Simulation summary

| formula | symmetry | system | functional | theoretical energy band gap [eV] |
|---|---|---|---|---|
| trigonal GaBP$_{2}$ | P3m1, No. 156 | +2% biaxial strain in the (0001) plane | SCAN | 0.80 |